Computed values

tetragonal MoPt$_{12}$Al$_3$ intermetallic (P4/mmm) / DFT-r2SCAN / shortest Pt–Al bond length: 2.68 angstrom / shortest Mo–Pt bond length: 2.75 angstrom / d$_{NN}$(Pt–Pt): 2.75 angstrom